According to r2SCAN+rVV10, Li2Pt(OH)6 [P-31m] has a mass per unit volume of 4.73 g/cm³, a decomposition energy ΔEd (compound minus competing phases) of 94 meV atom⁻¹ and a cohesive energy (E_coh) of 3.87 eV per atom. At the DFT (r2SCAN) level, CoTe [P63/mmc] shows a formation enthalpy of -0.04 eV per atom. Measurements on it find a formation enthalpy of -37.6 kJ/mol (NiAs type, 298 K). At the DFT (r2SCAN) level, Pd2AgGa [I4/mmm] shows a volume of 15.2 Å³ per atom. At the hybrid DFT (HSE06) level, CdB2O4 [C2] shows a theoretical Eg^dir of 5.22 eV and a mass per unit volume of 4.31 g/cm³.